Crystal  System  Method  Remark  Result
gaseous AuMe2  name: dimethylgold  ωB97M-V//ωB97X-D3(BJ)  not checked against measurements  vertical ionization energy 8.45 eV; IP_ad 7.40 eV; vertical electron affinity EA_v 1.76 eV; adiabatic electron affinity (AEA) 2.72 eV; vertical electron detachment energy of the anion 3.42 eV
gaseous GeCl2(NEt2)  name: dichloro(diethylamido)germanium  PBE0-D3(BJ)//ωB97X-D3(BJ)  not checked against measurements  vertical ionization energy 7.98 eV; vertical electron affinity EA_v 1.98 eV; adiabatic electron affinity (AEA) 2.88 eV; vertical electron detachment energy of the anion 3.58 eV
gaseous GaFCl2  name: dichlorofluorogallium  PBE0-D3(BJ)//ωB97X-D3(BJ)  -  vertical ionization energy 11.96 eV
gaseous CF2I2  name: difluorodiiodomethane  B2GP-PLYP-D3(BJ)//ωB97X-D3(BJ)  -  vertical ionization energy 9.56 eV
gaseous BBr3(OMe2)  name: tribromo(dimethyl ether)boron  CCSD(T)//ωB97X-D3(BJ)  not checked against measurements  vertical ionization energy 9.57 eV; IP_ad 9.12 eV; adiabatic electron affinity EA_ad (anion fragments into a weakly bound complex) 2.02 eV; VDE of the anion (dissociated into weakly bound fragments) 5.26 eV
gaseous WF5(OH)  name: pentafluoro(hydroxo)tungsten  r2SCAN-D4//ωB97X-D3(BJ)  not checked against measurements  vertical ionization energy 13.14 eV; IP_ad 11.77 eV; vertical electron affinity EA_v 1.64 eV; adiabatic electron affinity (AEA) 2.31 eV; vertical electron detachment energy of the anion 2.90 eV
gaseous TiCl4  name: titanium tetrachloride  CCSD(T)//ωB97X-D3(BJ)  -  vertical ionization energy 11.81 eV
gaseous SnH3(NCO)  name: trihydrido(isocyanato)tin  r2SCAN-D4//ωB97X-D3(BJ)  not checked against measurements  vertical ionization energy 10.21 eV; IP_ad 9.96 eV; adiabatic electron affinity (AEA) 0.67 eV; vertical electron detachment energy of the anion 2.32 eV
gaseous ZrCl3I  name: trichloroiodozirconium  ωB97M-V//ωB97X-D3(BJ)  -  vertical ionization energy 10.14 eV
gaseous HfO(OH)  name: hydroxooxohafnium  PBE0-D3(BJ)//ωB97X-D3(BJ)  not checked against measurements  vertical ionization energy 7.45 eV; IP_ad 7.31 eV; vertical electron affinity EA_v 1.40 eV; adiabatic electron affinity (AEA) 1.41 eV; vertical electron detachment energy of the anion 1.51 eV
gaseous InMe2(PH3)  name: dimethyl(phosphine)indium  r2SCAN-D4//ωB97X-D3(BJ)  not checked against measurements  vertical ionization energy 6.18 eV; IP_ad 5.33 eV; vertical electron affinity EA_v 0.51 eV; adiabatic electron affinity EA_ad (anion fragments into a weakly bound complex) 1.03 eV; VDE of the anion (dissociated into weakly bound fragments) 1.45 eV
gaseous BMe2Br  name: bromodimethylborane  ωB97M-V//ωB97X-D3(BJ)  -  vertical ionization energy 10.19 eV; IP_ad 10.03 eV
gaseous MgH(OH)  name: hydrido(hydroxo)magnesium  CCSD(T)//ωB97X-D3(BJ)  not checked against measurements  vertical ionization energy 10.85 eV; adiabatic IP (cation undergoes rearrangement) 7.32 eV; adiabatic electron affinity (AEA) 0.15 eV; vertical electron detachment energy of the anion 0.67 eV
gaseous Ni(OH)(Me-amd)  name: (N,N'-dimethylacetamidinato)(hydroxo)nickel  ωB97M-V//ωB97X-D3(BJ)  not checked against measurements  vertical ionization energy 7.76 eV
gaseous BF2I  name: difluoroiodoborane  B2GP-PLYP-D3(BJ)//ωB97X-D3(BJ)  -  vertical ionization energy 10.37 eV; IP_ad 10.13 eV
gaseous SbBr2(NH2)  name: amidodibromoantimony  PBE0-D3(BJ)//ωB97X-D3(BJ)  not checked against measurements  vertical ionization energy 9.59 eV; IP_ad 9.05 eV; vertical electron affinity EA_v 0.39 eV; adiabatic electron affinity (AEA) 1.82 eV; vertical electron detachment energy of the anion 2.91 eV
gaseous MoO2(OH)2  name: dihydroxodioxomolybdenum  PBE0-D3(BJ)//ωB97X-D3(BJ)  not checked against measurements  vertical ionization energy 11.27 eV; IP_ad 10.72 eV; vertical electron affinity EA_v 0.31 eV; adiabatic electron affinity (AEA) 1.44 eV; vertical electron detachment energy of the anion 2.52 eV
gaseous Ag(MeCp)  name: (methylcyclopentadienyl)silver  ωB97M-V//ωB97X-D3(BJ)  not checked against measurements  vertical ionization energy 7.18 eV; adiabatic IP (cation undergoes rearrangement) 6.79 eV; vertical electron affinity EA_v 1.02 eV; adiabatic electron affinity (AEA) 1.21 eV; vertical electron detachment energy of the anion 1.39 eV
gaseous Zn(NEtMe)2  name: bis(ethylmethylamido)zinc  ωB97M-V//ωB97X-D3(BJ)  not checked against measurements  vertical ionization energy 7.50 eV; IP_ad 7.19 eV
gaseous Ru(CO)3(thf)  name: tricarbonyl(tetrahydrofuran)ruthenium  ωB97M-V//ωB97X-D3(BJ)  not checked against measurements  vertical ionization energy 7.30 eV; IP_ad 6.32 eV; vertical electron affinity EA_v 0.20 eV; adiabatic electron affinity (AEA) 0.65 eV; vertical electron detachment energy of the anion 1.74 eV
gaseous Ta(SH)2  name: bis(sulfanyl)tantalum  r2SCAN-D4//ωB97X-D3(BJ)  not checked against measurements; a ground state's spin is unsure  vertical ionization energy 7.35 eV; adiabatic IP (cation undergoes rearrangement) 6.11 eV; vertical electron affinity EA_v 1.02 eV; adiabatic electron affinity (AEA) 1.10 eV; vertical electron detachment energy of the anion 1.30 eV
gaseous PH(NHMe)2  name: bis(methylamino)phosphine  CCSD(T)//ωB97X-D3(BJ)  not checked against measurements  vertical ionization energy 8.70 eV; IP_ad 7.71 eV
gaseous NSi2H6  name: disilylaminyl radical  PBE0-D3(BJ)//ωB97X-D3(BJ)  not checked against measurements  vertical ionization energy 9.59 eV; adiabatic IP (cation undergoes rearrangement) 5.86 eV; vertical electron affinity EA_v 2.31 eV; vertical electron detachment energy of the anion 3.27 eV
gaseous Fe(C2H4)(CO)4  name: tetracarbonyl(ethylene)iron  PBE0-D3(BJ)//ωB97X-D3(BJ)  not checked against measurements; the double hybrid and the other functionals disagree  vertical ionization energy 8.23 eV; IP_ad 7.42 eV; adiabatic electron affinity EA_ad (anion fragments into a weakly bound complex) 1.16 eV